| Compound | System | Functional | Remark | Maxwellian EII rate coefficient at kT_e = 2 eV [m³/s] | Maxwellian EII rate coefficient at kT_e = 3 eV [m³/s] | Maxwellian EII rate coefficient at kT_e = 5 eV [m³/s] | Maxwellian EII rate coefficient at kT_e = 10 eV [m³/s] |
|---|---|---|---|---|---|---|---|
| gaseous GeCl2(PH3) | name: dichloro(phosphine)germanium | binary-encounter-Bethe (BEB) theory on G0W0 levels//ωB97X-D3(BJ) | not checked against measurements | 5.7e-16 | 4.4e-15 | 2.7e-14 | 1.3e-13 |
| gaseous SnF2I | name: difluoroiodotin | binary-encounter-Bethe (BEB) theory on G0W0 levels//ωB97X-D3(BJ) | not checked against measurements | 2.9e-16 | 2.4e-15 | 1.6e-14 | 7.8e-14 |